- AgAuSiTe4Zn in I-4: GGA-PBEsol modulus of rigidity (Hill average) 17.27 GPa, isotropic Young's modulus in the Voigt–Reuss–Hill (VRH) scheme 46.77 GPa, frequency of the highest optical mode at Γ in the computed cell 330.1 cm^-1, mixing energy relative to Au2ZnSiTe4 and Ag2ZnSiTe4 in the I-42m structure 1.064 meV per atom, VRH Poisson's ratio 0.354, longitudinal wave velocity of the polycrystalline aggregate 3.420 km s⁻¹
- W2IrRh in Cmmm: r²SCAN mean atomic volume 14.8 Å³ per atom
- GeSiSn in P-3m1: HSE (remark: doubtful) computed minimum direct band gap 0.272 eV
- PtS3SeV in P3m1: rVV10 (remark: without LO-TO splitting) ω_max(Γ) 327 cm^-1
- Cu2HfLa in P4/mmm: PET-OMat-S (machine-learned potential) mean atomic volume 20.2 Å³ per atom
- Mg3MoN4 in Pmn2_1: r²SCAN mean atomic volume 12.8 Å³ per atom
- ordered ZrTe0.5S0.5 in Pmc2_1: optB86b-vdW mean atomic volume 22.1 Å³ per atom
- AgBaO2 in Cmmm: HSE (remark: doubtful: it includes the strain energy of another functional's geometry) formation energy from the elements -1.27 eV per atom
- ordered In0.25Ga0.75As in P-43m: GFN1-xTB (tight binding) (remark: without LO-TO splitting) ω_max(Γ) 229 cm^-1
- Na2O4Rb2Th in C2/m: r²SCAN+D4 (remark: without LO-TO splitting) ω_max(Γ) 528 cm^-1
- AgCdGaSe3 in Cm: r²SCAN cell parameter a 13.92 Å, b 4.111 Å, lattice parameter c 6.120 Å, ρ 5.556 g/cm3, nearest-neighbor distance averaged over all atoms 2.481 Å, mean Ag–neighbor distance (4 nearest neighbors) 2.644 Å
- AlO4P in P2_1, (001) plane strained biaxially by -2.4%: HISS computed minimum direct band gap 8.449 eV
- CSc3Tl in Pm-3m: rev-vdW-DF2 mean atomic volume 18.6 Å³ per atom
- InO2V in R-3m: HISS largest atomic spin magnetic moment 1.683 μ_B
- AuCaLiZr in F-43m: GGA-PBEsol lowest optical phonon frequency at Γ (imaginary shown as negative) 82.88 cm^-1
- Rb2ScSe4Y in P2/m, uniaxial strain ∥ [001]: +1.2%: MS2 computed E_gap 1.97 eV